Calculated properties

| Compound | Case | Functional | Remark | Thermochemical threshold at 0 K [eV] |
|---|---|---|---|---|
| electron-impact ion-pair formation from gas-phase TeO(OH) giving Te(OH)⁺ and O⁻ | - | ωB97M-V//ωB97X-D3(BJ) | not checked against measurements | 10.84 |
| the gas-phase dissociative electron attachment e⁻ + TeH(SH) → Te(SH)⁻ + H | - | r²SCAN-D4//ωB97X-D3(BJ) | not checked against measurements | 0.57 |
| gas-phase electron-impact dissociative ionization SnOCl2 + e⁻ → Cl⁺ + SnOCl + 2e⁻ | - | CCSD(T)//ωB97X-D3(BJ) | not checked against measurements | 15.84 |
| gas-phase electron-impact dissociative ionization RuO2I2 + e⁻ → O⁺ + RuOI2 + 2e⁻ | - | ωB97M-V//ωB97X-D3(BJ) | not checked against measurements; a ground state's spin is unsure | 17.60 |
| gas-phase ion-pair formation e⁻ + AlMeBr → AlMe⁺ + Br⁻ + e⁻ | - | PBE0-D3(BJ)//ωB97X-D3(BJ) | not checked against measurements | 7.47 |
| gas-phase dissociative electron attachment e⁻ + ZrCl4(NCMe) → ZrCl3(NCMe)⁻ + Cl | NCMe: acetonitrile | r²SCAN-D4//ωB97X-D3(BJ) | not checked against measurements | 2.78 |
| gas-phase electron-impact dissociative ionization e + MoOS2 → MoS2⁺ + O + 2e | - | r²SCAN-D4//ωB97X-D3(BJ) | not checked against measurements | 14.15 |
| gas-phase dissociative ionization e⁻ + Se(NH2)(OiPr) → Se(NH2)⁺ + OiPr + 2 e⁻ | - | B2GP-PLYP-D3(BJ)//ωB97X-D3(BJ) | not checked against measurements | 10.86 |
| the gas-phase dissociative ionization e⁻ + Mo(NtBu)2Br → Mo(NtBu)2 + Br⁺ + 2 e⁻ | - | B2GP-PLYP-D3(BJ)//ωB97X-D3(BJ) | not checked against measurements; spin-contaminated; a ground state's spin is unsure | 15.94 |
| gas-phase dissociative ionization e⁻ + WCp2H2 → WCpH2 + Cp⁺ + 2 e⁻ | - | ωB97M-V//ωB97X-D3(BJ) | not checked against measurements; a ground state's spin is unsure | 13.69 |
| gas-phase dissociative electron attachment e⁻ + SiMe2I → SiMeI + CH3⁻ | - | ωB97M-V//ωB97X-D3(BJ) | not checked against measurements | 2.26 |
| gas-phase dissociative ionization e⁻ + W(iPr)Cl5 → W(iPr)Cl4⁺ + Cl + 2 e⁻ | - | PBE0-D3(BJ)//ωB97X-D3(BJ) | not checked against measurements; a ground state's spin is unsure | 9.85 |